Simulation summary

With LDA, we obtain for As2SO6 in C2/c an electron effective mass of 1.28 electron masses.
With HSE06+D3(BJ), we obtain for CuCl₃ in No. 12 (remark: not the ground state) a largest spin moment on one atom of 0.826 μB.
Calculations on LaAu₄Zn in No. 216 (constrained to the LaPt₄Zn lattice) with PBEsol yield a density of states within about 0.2 eV of the Fermi level of 0.466 states/eV per atom, a Drude plasma energy (mean over directions) of 3.045 eV and a resistivity times mean free path, ρλ (mean over directions) of 20.72 10⁻¹⁶ Ω m².
Calculations on Pt3In in Cmmm with r2SCAN+SOC yield a density of states within about 0.2 eV of the Fermi level of 0.453 states/eV per atom and a mean Fermi velocity of 4.374 10⁵ m/s.
Calculations on AuHg₂GaTe₄ in No. 121 with WC yield a volume of 32.6 Å³ per atom.
With MS-PBEl, we obtain for ScTi2Co3 in P4/mmm a computed band gap of 0.00 eV.
With HSE06, we obtain for magnesium metastannate in No. 11 (uniaxial [010] strain of -1.6%) a lattice constant a of 5.419 Å, a lattice constant b of 3.184 Å, a lattice constant c of 7.857 Å, a density of 4.908 g/cm³, a mean distance to the nearest neighbour of 1.994 Å and a shortest distance from Sn to its first shell of neighbours of 2.003 Å.
With MACE-MPA-0 (machine-learned potential), we obtain for CuInSiS₄ in No. 82 a shear modulus (Hill average) of 20.36 GPa, a Young's modulus (Hill average) of 52.54 GPa, an elastic constant C11 of 63.65 GPa, an elastic constant C12 of 23.65 GPa, an elastic constant C13 of 36.59 GPa and an elastic constant C33 of 55.50 GPa.
Calculations on Sc₂SiGeO₇ in No. 8 ((001) in-plane biaxial strain of -1.5%) with PET-OMat-S (machine-learned potential) yield an energy relative to the unstrained cell of 3.176 meV/atom and a mean in-plane stress, positive in tension of -2.742 GPa.
Calculations on MgY₃O in No. 221 (constrained to the MgSc₃O lattice) with r²SCAN yield a lowest optical phonon at the zone centre (negative if imaginary) of 131.6 cm⁻¹.
With r²SCAN, we obtain for Ni2CuIn3 in P-3m1 a lowest optical phonon at the zone centre (negative if imaginary) of 73.51 cm⁻¹.
With PBEsol, we obtain for HP3-silicon disulfide ((110) in-plane biaxial strain of +0.8%) a lowest optical phonon at the zone centre (negative if imaginary) of 112.5 cm⁻¹, a mean lattice thermal conductivity at 300 K of 10.52 W/(m K), a lattice thermal conductivity across the c axis at 300 K of 9.430 W/(m K), a lattice thermal conductivity along the c axis at 300 K of 12.69 W/(m K) and a mean lattice thermal conductivity at 300 K with a single isotope of each element of 10.68 W/(m K).